When an O atom (bonded to 1 In and 3 Zn; 3.95 Å from the defect) at an O vacancy (charge 0; the missing O was bonded to 2 In and 2 Zn; nearest metals In at 2.0 Å, Zn at 2.0 Å, Zn at 2.1 Å, In at 2.4 Å and Zn at 3.4 Å) in amorphous InZnO_x (In/Zn = 1/2) is calculated with HSE06 on r2SCAN geometries (remark: such values missed their lab check; a learned potential made the glass; it may ionize in a larger cell), the oxygen-17 quadrupolar coupling C_Q is 1.30 MHz.
When an O atom (bonded to 1 In and 3 Zn; 2.61 Å from the defect) at an O vacancy (charge 0; the missing O was bonded to 1 In, 1 Ga and 2 Zn; nearest metals Ga at 1.6 Å, In at 1.7 Å, Zn at 2.4 Å, Zn at 2.5 Å and Zn at 3.5 Å) in amorphous indium gallium zinc oxide with an atomic ratio of In:Ga:Zn = 4:1:1 is calculated with HSE06 on r2SCAN geometries (remark: such values missed their lab check; a learned potential made the glass), the oxygen-17 quadrupolar coupling C_Q is -1.64 MHz.
We ran HSE06 on r2SCAN geometries on an O atom (bonded to 2 Ga and 1 Zn; 2.74 Å from the defect) at an O vacancy (charge 0; the missing O was bonded to 2 Ga and 1 Zn; nearest metals Zn at 1.3 Å, Ga at 1.6 Å, Ga at 1.7 Å, Ga at 3.5 Å and In at 3.8 Å) in low-density a-InGaZnO4 (ρ = 4.75 g/cm³) (remark: such values missed their lab check; a learned potential made the glass) and found that its oxygen-17 quadrupolar coupling C_Q is 5.11 MHz.
We ran HSE06 on r2SCAN geometries on an O atom (bonded to 2 In and 1 Zn at 1.89 to 2.17 Å) in amorphous indium gallium zinc oxide with an atomic ratio of In:Ga:Zn = 2:2:1 (undefected host, quenched structure no. 6) (remark: such values missed their lab check; a learned potential made the glass) and found that its oxygen-17 quadrupolar coupling C_Q is 3.68 MHz.
When an O atom (bonded to 3 Ga; 3.08 Å from the defect) at an O vacancy holding two H (charge 0; as two H on metals; the missing O was bonded to 2 Ga and 1 Zn; nearest metals Ga at 1.8 Å, Zn at 1.9 Å, Ga at 2.2 Å, Zn at 3.2 Å and Ga at 3.2 Å) in amorphous GaZnO_x (Ga/Zn = 1/1) is calculated with LAK on r2SCAN geometries (remark: such values missed their lab check; a learned potential made the glass), the oxygen-17 quadrupolar coupling C_Q is 5.27 MHz.
When an O atom (bonded to 2 In and 2 Zn; 2.93 Å from the defect) at interstitial H (charge -1; as H on metal; nearest metals Zn at 1.7 Å, In at 1.9 Å, Zn at 2.5 Å, In at 2.9 Å and Zn at 3.2 Å) in amorphous In-Ga-Zn oxide (In:Ga:Zn = 1:1:4) is calculated with LAK on r2SCAN geometries (remark: such values missed their lab check; a learned potential made the glass; usually not the lowest form at this charge; the sign means little, as η is near 1), the oxygen-17 quadrupolar coupling C_Q is 3.18 MHz.
When an O atom (bonded to 2 In and 1 Zn; to 2 In and 2 Zn without the defect; 3.64 Å from the defect) at an O vacancy (charge +2; the missing O was bonded to 2 Ga and 1 Zn; nearest metals Ga at 1.7 Å, Zn at 1.9 Å, Ga at 1.9 Å, Zn at 3.3 Å and In at 3.3 Å) in amorphous indium gallium zinc oxide with an atomic ratio of In:Ga:Zn = 1:1:2 is calculated with LAK on r2SCAN geometries (remark: such values missed their lab check; a learned potential made the glass; the structure isn't a minimum in HSE06; includes a lasting rearrangement of the glass), the oxygen-17 quadrupolar coupling C_Q is 3.46 MHz.
When an O atom (bonded to 2 In, 1 Ga and 1 Zn at 1.89 to 2.48 Å) in amorphous indium gallium zinc oxide with an atomic ratio of In:Ga:Zn = 1:3:6 (undefected host, quenched structure no. 4) is calculated with r2SCAN (remark: such values missed their lab check; a learned potential made the glass), the oxygen-17 quadrupolar coupling C_Q is -2.36 MHz and the EFG tensor asymmetry is 0.47.
When an O atom (bonded to 4 Zn; 2.60 Å from the defect) at an O vacancy holding one H (charge -1; as H on metal; the missing O was bonded to 1 In and 3 Zn; nearest metals Zn at 1.9 Å, Zn at 2.0 Å, Zn at 2.1 Å, In at 2.1 Å and Zn at 3.0 Å) in amorphous In-Zn oxide (In:Zn = 1:3) is calculated with LAK on r2SCAN geometries (remark: such values missed their lab check; a learned potential made the glass; it may ionize in a larger cell; metals trap two of the electrons, and in HSE06 such forms are almost never as stable as charge +1; the sign means little, as η is near 1), the oxygen-17 quadrupolar coupling C_Q is 1.77 MHz.
When an O atom (bonded to 2 In, 1 Ga and 1 Zn at 1.92 to 2.56 Å) in amorphous indium gallium zinc oxide with an atomic ratio of In:Ga:Zn = 2:1:1 (undefected host, quenched structure no. 1) is calculated with r2SCAN with semicore states (remark: such values missed their lab check; a learned potential made the glass), the oxygen-17 quadrupolar coupling C_Q is 3.68 MHz.
When an O atom (bonded to 2 In and 1 Ga; 2.58 Å from the defect) at an O vacancy holding one H (charge +1; as H on metal; the missing O was bonded to 4 In; nearest metals In at 2.0 Å, In at 2.4 Å, In at 2.5 Å, In at 2.6 Å and In at 3.2 Å) in amorphous InGaO_x (In/Ga = 3/1) is calculated with HSE06 on r2SCAN geometries (remark: such values missed their lab check; a learned potential made the glass), the oxygen-17 quadrupolar coupling C_Q is 5.92 MHz.
When an O atom (bonded to 3 Ga; 2.28 Å from the defect) at an O vacancy holding one H (charge -1; as H on metal; the missing O was bonded to 3 Ga; nearest metals Ga at 1.7 Å, Ga at 1.8 Å, Ga at 2.5 Å, Ga at 3.0 Å and Ga at 3.7 Å) in amorphous form of Ga2O3 is calculated with HSE06 on r2SCAN geometries (remark: such values missed their lab check; a learned potential made the glass; metals trap two of the electrons, and in HSE06 such forms are almost never as stable as charge +1), the oxygen-17 quadrupolar coupling C_Q is 5.40 MHz.
When an O atom (bonded to 2 In and 1 Ga; 3.37 Å from the defect) at an O vacancy (charge 0; the missing O was bonded to 3 In; nearest metals In at 1.8 Å, In at 1.9 Å, In at 2.5 Å, In at 3.2 Å and Zn at 3.5 Å) in amorphous indium gallium zinc oxide with an atomic ratio of In:Ga:Zn = 2:1:2 is calculated with HSE06 on r2SCAN geometries (remark: such values missed their lab check; a learned potential made the glass), the oxygen-17 quadrupolar coupling C_Q is 3.82 MHz.
When an O atom (bonded to 4 In at 2.10 to 2.45 Å) in amorphous indium gallium zinc oxide with an atomic ratio of In:Ga:Zn = 10:1:1 (undefected host, quenched structure no. 4) is calculated with r2SCAN with semicore states (remark: such values missed their lab check; a learned potential made the glass), the oxygen-17 quadrupolar coupling C_Q is 2.50 MHz.
We ran r2SCAN on an O atom (bonded to 1 In and 3 Zn at 1.93 to 2.21 Å) in amorphous indium gallium zinc oxide with an atomic ratio of In:Ga:Zn = 5:1:6 (undefected host, quenched structure no. 4) (remark: such values missed their lab check; a learned potential made the glass) and found that its oxygen-17 quadrupolar coupling C_Q is 3.38 MHz and its EFG tensor asymmetry is 0.28.
When an O atom (bonded to 1 In and 3 Zn; 2.96 Å from the defect) at interstitial H (charge -1; as H on metal; nearest metals Zn at 1.7 Å, In at 1.8 Å, Zn at 2.7 Å, Zn at 2.8 Å and Zn at 2.8 Å) in amorphous InZnO_x (In/Zn = 1/1) is calculated with r2SCAN (remark: such values missed their lab check; a learned potential made the glass; usually not the lowest form at this charge), the oxygen-17 quadrupolar coupling C_Q is 2.56 MHz and the EFG tensor asymmetry is 0.73.
When an O atom (bonded to 2 Ga and 1 Zn; 3.81 Å from the defect) at an O vacancy holding two H (charge 0; as two H on metals; the missing O was bonded to 3 In; nearest metals In at 2.1 Å, In at 2.1 Å, In at 2.1 Å, Ga at 3.2 Å and Zn at 3.7 Å) in amorphous indium gallium zinc oxide with an atomic ratio of In:Ga:Zn = 1:2:1 is calculated with LAK on r2SCAN geometries (remark: such values missed their lab check; a learned potential made the glass), the oxygen-17 quadrupolar coupling C_Q is 5.13 MHz.
We ran r2SCAN on an O atom (bonded to 3 In and 1 Zn at 2.04 to 2.23 Å) in amorphous indium gallium zinc oxide with an atomic ratio of In:Ga:Zn = 3:2:1 (undefected host, quenched structure no. 1) (remark: such values missed their lab check; a learned potential made the glass) and found that its oxygen-17 quadrupolar coupling C_Q is 1.28 MHz and its EFG tensor asymmetry is 0.70.
When an O atom (bonded to 1 In, 1 Ga and 1 Zn; 2.87 Å from the defect) at an O vacancy (charge +2; the missing O was bonded to 1 In, 1 Ga and 2 Zn; nearest metals In at 2.4 Å, Zn at 2.5 Å, Zn at 2.8 Å, Ga at 3.0 Å and Ga at 3.3 Å) in amorphous indium gallium zinc oxide with an atomic ratio of In:Ga:Zn = 1:3:2 is calculated with HSE06 on r2SCAN geometries (remark: such values missed their lab check; a learned potential made the glass), the oxygen-17 quadrupolar coupling C_Q is 5.03 MHz.
When an O atom (bonded to 4 In; 3.88 Å from the defect) at interstitial H (charge +1; as a hydroxyl; nearest metals In at 2.5 Å, In at 2.6 Å, In at 2.7 Å, In at 2.7 Å and In at 2.7 Å) in amorphous form of In2O3 is calculated with r2SCAN (remark: such values missed their lab check; a learned potential made the glass), the oxygen-17 quadrupolar coupling C_Q is 1.84 MHz and the EFG tensor asymmetry is 0.60.
When an O atom (bonded to 4 In at 2.09 to 2.28 Å) in amorphous In-Ga-Zn oxide (In:Ga:Zn = 4:2:3) (defect-free, quenched sample 5) is calculated with HSE06 on r2SCAN geometries (remark: such values missed their lab check; a learned potential made the glass), the oxygen-17 quadrupolar coupling C_Q is -2.70 MHz.
When an O atom (bonded to 2 In and 1 Ga; to 3 In and 1 Ga without the defect; 1.75 Å from the defect) at an O vacancy (charge +2; the missing O was bonded to 1 In and 2 Ga; nearest metals Ga at 2.2 Å, In at 2.3 Å, Ga at 2.4 Å, Ga at 3.4 Å and Zn at 3.5 Å) in amorphous indium gallium zinc oxide with an atomic ratio of In:Ga:Zn = 2:3:1 is calculated with r2SCAN (remark: such values missed their lab check; a learned potential made the glass), the oxygen-17 quadrupolar coupling C_Q is 5.23 MHz and the EFG tensor asymmetry is 0.72.
We ran r2SCAN on an O atom (bonded to 1 Ga and 3 Zn; 3.15 Å from the defect) at interstitial H (charge -1; as a hydroxyl; nearest metals Ga at 2.5 Å, In at 2.8 Å, Zn at 2.8 Å, Zn at 3.2 Å and Ga at 3.3 Å) in amorphous indium gallium zinc oxide with an atomic ratio of In:Ga:Zn = 3:1:2 (remark: such values missed their lab check; a learned potential made the glass; it may ionize in a larger cell; metals trap two of the electrons, and in HSE06 such forms are almost never as stable as charge +1) and found that its oxygen-17 quadrupolar coupling C_Q is -1.18 MHz and its EFG tensor asymmetry is 0.89.